Ca<sub>2</sub>SnSiO<sub>6</sub> [C2/m, No. 12] by HSE06 => mean distance from Sn to its 6 nearest neighbours 2.055 Å, mean distance from Si to its 6 nearest neighbours 1.862 Å
Ti<sub>3</sub>Ni<sub>4</sub>Ge<sub>2</sub>SnSi [Imm2, No. 44] by r²SCAN => mean distance from Sn to its 6 nearest neighbours 2.468 Å